First-principles data

At the r²SCAN ΔSCF on r²SCAN+rVV10 geometries level, an S atom (bonded to H and C, and to Si of the surface) of intact adsorbed EtSH on bare β-Si3N4(10-10) (coverage 0.76 per nm²) (remark: not checked against measurements) shows a S 2p3/2 core-level shift relative to S bonded to H and C in gas-phase ethanethiol of 2.05 eV, an initial-state part of the S 2p3/2 shift (relative to S bonded to H and C in gaseous EtSH) of 3.62 eV and a final-state (screening) part of the S 2p3/2 shift (relative to S bonded to H and C in gaseous EtSH) of -1.57 eV. According to r²SCAN ΔSCF on r²SCAN+rVV10 geometries, an S atom (in SH; bonded to H, and to Si of the surface) of reacted atomic S (turned into SH (with H from the slab, on Si)) on Si(111), with one H on each top Si atom (coverage 0.87 per nm²) (remark: not checked against measurements; other products may be lower) has a S 2p3/2 BE shift from S with 2 bonded H neighbors in H2S vapor of -2.95 eV, an initial-state contribution to the S 2p3/2 core-level shift relative to S bonded to 2 H in gas-phase H2S of -0.04 eV and a screening contribution to the S 2p3/2 binding energy shift with respect to S bound to 2 H atoms in gaseous H2S of -2.91 eV. According to RPBE ΔSCF on r²SCAN+rVV10 geometries, an S atom (in F2S; bonded to 2 F, and to Ni of the surface) of reacted SF4 (split into F2S (on Ni) and 2 × F (on Si)) on bare NiSi (010) substrate (Pnma axes, b < a, c) (coverage 0.89 per nm²) (remark: not checked against measurements; the thin slab distorts; the surface is metastable, as it has a lower form; other products may be lower) has a XPS chemical shift of S 2p3/2 vs. S bonded to 4 F in SF4(g) (adsorbate-free surface work function added) of -7.69 eV. At the HSE06 ΔSCF on r²SCAN+rVV10 geometries level, an S atom (bonded to O and Hf of the surface) of adsorbed atomic S on hydroxylated monoclinic HfO2 (-111) facet with 2.3 terminal OH and 2.3 μ-OH groups per nm² (coverage 0.76 per nm²) (remark: not checked against measurements; a bond of the surface opens) shows a S 2p3/2 BE shift from S with 2 bonded H neighbors in H2S vapor of -2.61 eV. At the HSE06 ΔSCF on r²SCAN+rVV10 geometries level, an S atom (bonded to H and C, and to In of the surface; donating an H bond to O) of intact adsorbed EtSH on bare (111) surface of cubic bixbyite In2O3 (coverage 0.56 per nm²) (remark: not checked against measurements; at best metastable, as a reacted form is lower) shows a S 2p3/2 core-level shift relative to S bonded to H and C in gas-phase ethanethiol of -0.18 eV.